First-principles data

Al2SbAs [P-4m2, tetragonal] | r2SCAN+rVV10 | root-mean-square displacement of aluminum along the c axis at 298 K 0.098 Å | root-mean-square displacement of aluminum perpendicular to the c axis at 298 K 0.099 Å | root-mean-square displacement of antimony along the c axis at 298 K 0.091 Å | root-mean-square displacement of antimony perpendicular to the c axis at 298 K 0.093 Å | root-mean-square displacement of arsenic along the c axis at 298 K 0.093 Å | root-mean-square displacement of arsenic perpendicular to the c axis at 298 K 0.091 Å
scheelite lanthanum niobate | r²SCAN | root-mean-square displacement of lanthanum along the c axis at 298 K 0.071 Å | root-mean-square displacement of lanthanum perpendicular to the c axis at 298 K 0.084 Å | root-mean-square displacement of niobium along the c axis at 298 K 0.106 Å | root-mean-square displacement of niobium perpendicular to the c axis at 298 K 0.077 Å | root-mean-square displacement of oxygen along the c axis at 298 K 0.100 Å | root-mean-square displacement of oxygen perpendicular to the c axis at 298 K 0.112 Å
Ti5Al2C3 [R-3m, rhombohedral] | r²SCAN | root-mean-square displacement of titanium along the c axis at 298 K 0.053 Å | root-mean-square displacement of titanium perpendicular to the c axis at 298 K 0.053 Å | root-mean-square displacement of aluminum along the c axis at 298 K 0.064 Å | root-mean-square displacement of aluminum perpendicular to the c axis at 298 K 0.096 Å | root-mean-square displacement of carbon along the c axis at 298 K 0.065 Å | root-mean-square displacement of carbon perpendicular to the c axis at 298 K 0.058 Å
silver metagermanate [P2_12_12_1, orthorhombic] | r²SCAN | u_rms(O) along a at 298 K 0.122 Å | u_rms(O) along b at 298 K 0.119 Å | root-mean-square displacement of oxygen along the c axis at 298 K 0.115 Å
LaGeSbO6 [P312, trigonal] | r²SCAN | root-mean-square displacement of oxygen along the c axis at 298 K 0.086 Å | root-mean-square displacement of oxygen perpendicular to the c axis at 298 K 0.081 Å
GaVF6 [R-3] | r2SCAN+U | root-mean-square displacement of gallium along the c axis at 298 K 0.071 Å | root-mean-square displacement of gallium perpendicular to the c axis at 298 K 0.074 Å | root-mean-square displacement of vanadium along the c axis at 298 K 0.070 Å | root-mean-square displacement of vanadium perpendicular to the c axis at 298 K 0.072 Å | root-mean-square displacement of fluorine along the c axis at 298 K 0.104 Å | root-mean-square displacement of fluorine perpendicular to the c axis at 298 K 0.101 Å
KNaEuNbO5 [P4/nmm] | r²SCAN | root-mean-square displacement of potassium along the c axis at 298 K 0.220 Å | root-mean-square displacement of potassium perpendicular to the c axis at 298 K 0.123 Å | root-mean-square displacement of sodium along the c axis at 298 K 0.094 Å | root-mean-square displacement of sodium perpendicular to the c axis at 298 K 0.092 Å | root-mean-square displacement of europium along the c axis at 298 K 0.085 Å | root-mean-square displacement of europium perpendicular to the c axis at 298 K 0.069 Å
K2PtS2 [Immm, orthorhombic] | r²SCAN | u_rms(K) along a at 298 K 0.130 Å | u_rms(K) along b at 298 K 0.148 Å | root-mean-square displacement of potassium along the c axis at 298 K 0.126 Å | u_rms(Pt) along a at 298 K 0.073 Å | u_rms(Pt) along b at 298 K 0.098 Å | root-mean-square displacement of platinum along the c axis at 298 K 0.099 Å
LiAgGa2Te4 [I-4, tetragonal] | r2SCAN+rVV10 | root-mean-square displacement of lithium along the c axis at 298 K 0.179 Å | root-mean-square displacement of lithium perpendicular to the c axis at 298 K 0.163 Å | root-mean-square displacement of silver along the c axis at 298 K 0.170 Å | root-mean-square displacement of silver perpendicular to the c axis at 298 K 0.165 Å | root-mean-square displacement of gallium along the c axis at 298 K 0.121 Å | root-mean-square displacement of gallium perpendicular to the c axis at 298 K 0.126 Å
gallium tantalate [Cmmm, orthorhombic] | r²SCAN | u_rms(Ga) along a at 298 K 0.061 Å | u_rms(Ga) along b at 298 K 0.077 Å | root-mean-square displacement of gallium along the c axis at 298 K 0.055 Å | u_rms(Ta) along a at 298 K 0.051 Å | u_rms(Ta) along b at 298 K 0.090 Å | root-mean-square displacement of tantalum along the c axis at 298 K 0.056 Å
δ-yttrium disilicate [Pnma, orthorhombic] | r²SCAN | u_rms(Y) along a at 298 K 0.066 Å | u_rms(Y) along b at 298 K 0.063 Å | root-mean-square displacement of yttrium along the c axis at 298 K 0.072 Å | u_rms(Si) along a at 298 K 0.064 Å | u_rms(Si) along b at 298 K 0.065 Å | root-mean-square displacement of silicon along the c axis at 298 K 0.061 Å
Ba3Co2RuO9 [Cm, monoclinic] | r2SCAN+U | u_rms(Ru) along a at 298 K 0.060 Å | u_rms(Ru) along b at 298 K 0.060 Å | root-mean-square displacement of ruthenium along the c axis at 298 K 0.056 Å | u_rms(O) along a at 298 K 0.087 Å | u_rms(O) along b at 298 K 0.087 Å | root-mean-square displacement of oxygen along the c axis at 298 K 0.088 Å
TiGe2O6 [C2/c, monoclinic] | r²SCAN | u_rms(Ti) along a at 298 K 0.070 Å | u_rms(Ti) along b at 298 K 0.071 Å | root-mean-square displacement of titanium along the c axis at 298 K 0.077 Å | u_rms(Ge) along a at 298 K 0.072 Å | u_rms(Ge) along b at 298 K 0.091 Å | root-mean-square displacement of germanium along the c axis at 298 K 0.072 Å
SrMgGe [P4/nmm, tetragonal] | r²SCAN | root-mean-square displacement of strontium along the c axis at 298 K 0.103 Å | root-mean-square displacement of strontium perpendicular to the c axis at 298 K 0.106 Å | root-mean-square displacement of magnesium along the c axis at 298 K 0.103 Å | root-mean-square displacement of magnesium perpendicular to the c axis at 298 K 0.097 Å | root-mean-square displacement of germanium along the c axis at 298 K 0.097 Å | root-mean-square displacement of germanium perpendicular to the c axis at 298 K 0.091 Å
KCdZn2(BO3)2F [P-31c, trigonal] | r²SCAN | root-mean-square displacement of potassium along the c axis at 298 K 0.125 Å | root-mean-square displacement of potassium perpendicular to the c axis at 298 K 0.140 Å | root-mean-square displacement of cadmium along the c axis at 298 K 0.093 Å | root-mean-square displacement of cadmium perpendicular to the c axis at 298 K 0.084 Å | root-mean-square displacement of zinc along the c axis at 298 K 0.100 Å | root-mean-square displacement of zinc perpendicular to the c axis at 298 K 0.084 Å
MgFeV(P2O7)2 [P1, triclinic] | r2SCAN+U | u_rms(Mg) along a at 298 K 0.096 Å | u_rms(Mg) along b at 298 K 0.086 Å | root-mean-square displacement of magnesium along the c axis at 298 K 0.088 Å | u_rms(Fe) along a at 298 K 0.073 Å | u_rms(Fe) along b at 298 K 0.074 Å | root-mean-square displacement of iron along the c axis at 298 K 0.076 Å
wurtzite-stannite Cu2MnSiSe4 | r²SCAN | u_rms(Si) along a at 298 K 0.095 Å | u_rms(Si) along b at 298 K 0.095 Å | root-mean-square displacement of silicon along the c axis at 298 K 0.093 Å | u_rms(Se) along a at 298 K 0.104 Å | u_rms(Se) along b at 298 K 0.104 Å | root-mean-square displacement of selenium along the c axis at 298 K 0.100 Å
cesium hexachlorotungstate(V) [C2/c, monoclinic] | r2SCAN+U+rVV10 | u_rms(Cl) along a at 298 K 0.164 Å | u_rms(Cl) along b at 298 K 0.165 Å | root-mean-square displacement of chlorine along the c axis at 298 K 0.165 Å
BaZrSi2O7 [P2_1/c, monoclinic] | r²SCAN | u_rms(Si) along a at 298 K 0.065 Å | u_rms(Si) along b at 298 K 0.070 Å | root-mean-square displacement of silicon along the c axis at 298 K 0.066 Å | u_rms(O) along a at 298 K 0.093 Å | u_rms(O) along b at 298 K 0.091 Å | root-mean-square displacement of oxygen along the c axis at 298 K 0.090 Å
Sr3MgIrO6 [R-3c] | r²SCAN | root-mean-square displacement of strontium along the c axis at 298 K 0.076 Å | root-mean-square displacement of strontium perpendicular to the c axis at 298 K 0.075 Å | root-mean-square displacement of magnesium along the c axis at 298 K 0.070 Å | root-mean-square displacement of magnesium perpendicular to the c axis at 298 K 0.084 Å | root-mean-square displacement of iridium along the c axis at 298 K 0.052 Å | root-mean-square displacement of iridium perpendicular to the c axis at 298 K 0.056 Å
ZnCrIrO6 [P4_2nm, tetragonal] | r²SCAN | root-mean-square displacement of zinc along the c axis at 298 K 0.063 Å | root-mean-square displacement of zinc perpendicular to the c axis at 298 K 0.079 Å | root-mean-square displacement of chromium along the c axis at 298 K 0.058 Å | root-mean-square displacement of chromium perpendicular to the c axis at 298 K 0.063 Å | root-mean-square displacement of iridium along the c axis at 298 K 0.049 Å | root-mean-square displacement of iridium perpendicular to the c axis at 298 K 0.052 Å
CuAl2CrTi2S8 [Cm] | r²SCAN | u_rms(S) along a at 298 K 0.080 Å | u_rms(S) along b at 298 K 0.081 Å | root-mean-square displacement of sulfur along the c axis at 298 K 0.080 Å
Rb2Te2 [P-62m, hexagonal] | r2SCAN+rVV10 | root-mean-square displacement of rubidium along the c axis at 298 K 0.194 Å | root-mean-square displacement of rubidium perpendicular to the c axis at 298 K 0.171 Å | root-mean-square displacement of tellurium along the c axis at 298 K 0.149 Å | root-mean-square displacement of tellurium perpendicular to the c axis at 298 K 0.190 Å
Dy2Pd2Cd [P4/mbm, tetragonal] | r²SCAN | root-mean-square displacement of dysprosium along the c axis at 298 K 0.086 Å | root-mean-square displacement of dysprosium perpendicular to the c axis at 298 K 0.102 Å | root-mean-square displacement of palladium along the c axis at 298 K 0.111 Å | root-mean-square displacement of palladium perpendicular to the c axis at 298 K 0.106 Å | root-mean-square displacement of cadmium along the c axis at 298 K 0.140 Å | root-mean-square displacement of cadmium perpendicular to the c axis at 298 K 0.100 Å